a free-standing (001) film of 6 cation layers cut from polar orthorhombic (Pca21) ZrO2, polar axis c, with 1 × (O replaced by N on the positive face and H⁺ added on the negative face) per 27 Å² cell by r2SCAN+rVV10 (remark: not checked against measurements) -> surface stress along the cell's 5.06 Å edge (positive if tensile) -0.47 N/m, surface stress perpendicular to the cell's 5.06 Å edge (positive if tensile) -1.41 N/m, magnitude of the shear surface stress along the cell's 5.06 Å edge 0.51 N/m
freestanding Hf<sub>0.5</sub>Zr<sub>0.5</sub>O<sub>2</sub> membrane with (110) faces and 8 cation layers, derived from the polar oIII polymorph (Pca2_1), polar c axis, alternating Hf and Zr planes, 3 O adsorbed as peroxide on each surface per 37 Å² cell by r2SCAN+rVV10 (remark: not checked against measurements) -> surface stress along the cell's 5.06 Å edge (positive if tensile) -3.05 N/m, surface stress perpendicular to the cell's 5.06 Å edge (positive if tensile) -0.05 N/m, magnitude of the shear surface stress along the cell's 5.06 Å edge 0.40 N/m